Computed values

r2SCAN run on NbFeRu2 [Fm-3m] finished: mean Nb Bader volume = 12.4 Å3, mean Fe Bader volume = 11.0 Å3, mean Ru Bader volume = 17.4 Å3
r²SCAN+rVV10 run on rhombohedral AlPtCaSr [No. 160] finished: mean Sr Bader volume = 30.6 Å3, mean Ca Bader volume = 31.2 Å3, mean Pt Bader volume = 47.0 Å3, mean Al Bader volume = 16.1 Å3
r2SCAN run on rhombohedral ScBiS3 [No. 161] finished: mean Bi Bader volume = 22.9 Å3, mean Sc Bader volume = 10.3 Å3, mean S Bader volume = 29.0 Å3
r2SCAN run on SrRh2(P2O7)2 [P-1] finished: mean Sr Bader volume = 17.9 Å3, mean Rh Bader volume = 11.6 Å3, mean P Bader volume = 2.8 Å3, mean O Bader volume = 14.3 Å3
r²SCAN+rVV10 run on monoclinic ScY2Sb3 [No. 12] finished: mean Y Bader volume = 16.7 Å3, mean Sc Bader volume = 12.6 Å3, mean Sb Bader volume = 40.9 Å3
r²SCAN+rVV10 run on triclinic C30H28N2S16 [No. 2] finished: mean C Bader volume = 10.1 Å3, mean H Bader volume = 6.6 Å3, mean N Bader volume = 16.6 Å3, mean S Bader volume = 24.7 Å3
r²SCAN+rVV10 run on rhombohedral Na3K3GeI8 [No. 166] finished: mean K Bader volume = 22.5 Å3, mean Na Bader volume = 10.3 Å3, mean Ge Bader volume = 20.1 Å3, mean I Bader volume = 55.6 Å3
r2SCAN run on triclinic Ir5Ru2Ni2 [No. 2] finished: mean Ni Bader volume = 9.8 Å3, mean Ru Bader volume = 12.7 Å3, mean Ir Bader volume = 14.9 Å3
r2SCAN run on monoclinic Ir3Ni7Si4 [No. 12] finished: mean Ni Bader volume = 10.4 Å3, mean Ir Bader volume = 16.8 Å3, mean Si Bader volume = 9.8 Å3
r2SCAN run on rhombohedral InCu9Mg2 [No. 166] finished: mean Mg Bader volume = 6.2 Å3, mean Cu Bader volume = 15.0 Å3, mean In Bader volume = 19.2 Å3
r²SCAN+U run on CeIn2GaBr6 [P21/c] finished: mean Ce Bader volume = 21.0 Å3, mean In Bader volume = 32.2 Å3, mean Ga Bader volume = 24.7 Å3, mean Br Bader volume = 40.6 Å3
r2SCAN run on CuNiSe2 [Pc] finished: mean Cu Bader volume = 12.2 Å3, mean Ni Bader volume = 11.7 Å3, mean Se Bader volume = 21.6 Å3